First-principles data

Q: What does HSE give for a N$_\text{Ge}$ center in α-Ge (defect charge of -1) (remark: from a small supercell, whose images affect the defect strongly; the force constants are rough)?
A: The radial force constant k$_{r}$ between N and each of its 4 nearest Ge neighbours is 2.2 eV/Å².